Calculated properties

r2SCAN with HSE06 band edges run on Ca4GeN4 in P21/c, Ca vacancy, site 4e at 0.35 0.66 0.23 finished: no-phonon line energy for electron trapping by the defect in charge state -1 = 1.30 eV, relaxation energy E_rel (electron capture, initial charge -1) = 0.66 eV, average phonon energy ⟨ħω⟩ for electron trapping at a defect of charge -1 = 56 meV, lower bound on the Huang–Rhys factor S for electron capture in charge state -1 = 11.9, classical barrier for electron capture by multiphonon emission at a center of charge -1 = 0.15 eV, Eem (radiative e⁻ capture, initial charge -1) = 0.63 eV
PBE0 run on IGZO (InGaZnO4) in #10, nearest-neighbor N_{O}–F_{i} pair, ordered alloy (remark: N_O–F_i(+2) can rearrange into a lower defect; N_O–F_i(+1) can rearrange into a lower defect; the host may rearrange around N_O–F_i(+1); N_O–F_i can rearrange into a lower defect) finished: transition level ε(+2/+1) measured from the VBM = 0.42 eV
HSE06 run on K3OCl(010) in #62, K-terminated, with O beneath, from the bulk band edges finished: E_vac − E_CBM = 0.6 eV
r2SCAN run on CdCu2Gd2(100) in #127, terminated by a half-occupied layer of Cd, with Cu beneath finished: E_vac − EF = 3.8 eV
r2SCAN with HSE06 band edges run on beta-boron trioxide, O_{i} finished: number of unpaired electrons in the +2 charge state = 0.00, number of unpaired electrons in the +1 charge state = 1, number of unpaired electrons in the 0 charge state = 0.00, number of unpaired electrons in the -2 charge state = 0.00
r2SCAN+rVV10 run on BiSb3Te3 in #166 finished: mean atomic volume = 33 A^3/atom
HSE06 run on GaNiTa(100) in #216, Ni-terminated, with TaGa beneath, from the bulk band edges finished: VBM depth below vacuum = 4.8 eV
r2SCAN run on Ti4InN3(10-10) in #194, terminated by In (out of InTi2N2), with 2 Ti (out of Ti4N2), 2 N (out of InTi2N2), InTi2 (out of InTi2N2), Ti2N2 (out of Ti4N2), Ti2N2 (out of InTi2N2) and InTi2N2 beneath finished: In surface-atom displacement along the outward normal, referenced to the slab center = 0.15 angstrom
r2SCAN run on PdRb2H4(100) in #136, H-terminated, with Rb2PdH2 beneath, from the bulk band edges finished: E_vac − E_CBM = 1.5 eV
r2SCAN run on Ag4(SO4)Te in P213, (100) surface, ending in 2 O over Ag finished: energy of occupied surface states above the valence band maximum = 0.18 eV, average surface stress (fxx + fyy)/2 (positive in tension) = 0.4 N/m
r2SCAN with HSE06 band edges run on lithium orthoborate (Li3BO3) in #14, Si_{B} finished: ZPL energy for hole capture by the -1 charge state = 4.57 eV, reorganization energy for hole capture by the q = -1 defect = 1.95 eV, mean phonon energy ħω for hole capture at q = -1 = 86 meV, lower limit of the Huang-Rhys parameter for hole capture at q = -1 = 22.6, classical energy barrier for hole capture by multiphonon emission at charge -1 = 0.88 eV, Eem (radiative h⁺ capture, initial charge -1) = 2.62 eV
r2SCAN+U run on SrFe2P4O14 in #2 finished: E_hull = 0.0 meV atom⁻¹, theoretical density = 3.52 g/cc
DD-RSH-CAM run on ferroelectric orthorhombic hafnia, Gd_{Hf} finished: full width at half maximum of the emission band at 300 K for electron capture at charge 0 = 0.69 eV
r2SCAN+rVV10 run on YPSe3S in #2 finished: overall nucleus-to-nucleus thickness of the 2D sheet = 5.53 angstrom, stacking period per layer in the parent crystal = 7.13 angstrom, shortest interlayer contact distance d_min = 3.65 angstrom
r2SCAN run on η-Al2NiTi3O(110), Ti2NiAl2O-terminated, with Al beneath finished: E_vac − EF = 4.0 eV
r2SCAN with HSE06 band edges run on CaZnOS in P63mc, S on O's site finished: number of unpaired electrons in the +1 charge state = 1, number of unpaired electrons in the 0 charge state = 0.00
r2SCAN run on dolomite-type BaTi(BO3)2 in R-3, self-trapped electron (remark: The perfect crystal gains by a distortion that a defect or a carrier set off in another calculation, so it is probably unstable at 0 K, and these numbers are for the undistorted form) finished: trapping energy = 0.65 eV, Ec − Et = 1.53 eV, energy cost of the lattice distortion = 0.88 eV, hopping activation energy Ea = 0.16 eV
r2SCAN run on ordered Hf0.5Zr0.5O2 in #7, nearest-neighbor Al_{Zr}–Ti_{Hf} pair, ordered alloy (remark: the host may rearrange around Al_Zr–Ti_Hf(+2); the host may rearrange around Al_Zr(+1)) finished: binding energy (Al_{Zr}^{+1} + Ti_{Hf}^{+1} ⇌ (Al_{Zr}-Ti_{Hf})^{+2}, positive means attraction) = 0.09 eV
r2SCAN run on manganese (Mn) in #213, (111) facet, terminated by 3 Mn, with Mn beneath and, on the other side, terminated by 3 Mn, with 3 Mn and 3 Mn beneath finished: mean surface excess energy per unit area = 1.87 J/m², mean tensile surface stress averaged over in-plane directions = 0.6 N/m
r2SCAN with HSE06 band edges run on Sc2BaSi3O10 in #11, F_{O}, Wyckoff position 4f (0.15, 0.61, 0.49), growth conditions most favorable for the defect (remark: further charges may be stable) finished: ΔEf(q = +1) with the Fermi energy at the VBM = -3.24 eV, ΔEf(q = 0) with the Fermi energy at the VBM = 2.50 eV, ΔEf(q = -1) with the Fermi energy at the VBM = 6.89 eV
r2SCAN+U run on spinel magnesium ferrite(110), terminated by a half-occupied layer of O, with a half-occupied layer of Fe, a half-occupied layer of O and MgFeO2 beneath, from the bulk band edges finished: VBM depth below vacuum = 6.4 eV
r2SCAN run on Ag5PO4Te(100) in #129, terminated by 2 Ag, with O beneath finished: specific surface energy = 0.4 J/m²
r2SCAN run on Hf2ON2(101) in #139, N-terminated, with Hf beneath finished: specific surface energy = 1.2 J/m²
r2SCAN+U run on MnZnMgF6(10-12) in #163, terminated by 2 F, with 2 F and MgZn beneath, from the bulk band edges finished: E_vac − E_CBM = 3.2 eV
r2SCAN with HSE06 band edges run on CdCu2GeSe2S2 in #5, Sm_{Cd}, growth conditions giving the lowest defect formation energy finished: formation energy with the Fermi level at midgap = 1.43 eV
r2SCAN run on SnNi2Mg in #225, copper dissolved at low concentration (remark: it replaces Mg; with a chemical potential of -0.43 eV for the replaced atom) finished: heat of solution ΔH_sol from the pure element = 0.25 eV
HSE06 run on Bi2Sr2Ba2O(210) in #139, Bi2Sr2Ba2O-terminated, with Bi2Sr2Ba2O beneath, from the bulk band edges finished: VBM depth below vacuum = 3.3 eV
r2SCAN+rVV10 run on Y8CN3 in #166 finished: E_exfol = 131.9 meV/Å^2, layer exfoliation energy (ΔE_exf) = 476 meV atom⁻¹, exfoliation energy for a more favorable stacking order = 135.6 meV/Å^2, N(EF) of the monolayer = 0.78 per eV per atom, Φ_monolayer = 3.91 eV
r2SCAN run on Ga2Zn3CdAg2S8(001) in #1, AgGaS2-terminated, with S beneath, from the bulk band edges finished: E_vac − E_CBM = 4.1 eV
r2SCAN with HSE06 band edges run on GaZn2PN4 in #82, Mn_{Zn}, Wyckoff position 2a at (0, 0, 0), chemical potentials set by the host's decomposition phases finished: formation energy with the Fermi level at midgap = 0.33 eV
HSE06 run on barium magnesium disilicate (Ba2MgSi2O7) in #113, K_{Ba} (remark: further charges may be stable) finished: transition level ε(0/-1) measured from the VBM = 0.63 eV, transition level ε(0/-1) measured down from the CBM = 5.64 eV
r2SCAN+rVV10 with HSE06 band edges run on ordered In0.5Al0.5As in #160, Mg_{In}, growth conditions giving the lowest defect formation energy finished: ΔEf(q = 0) with the Fermi energy at the VBM = 0.90 eV, ΔEf(q = -1) with the Fermi energy at the VBM = 0.94 eV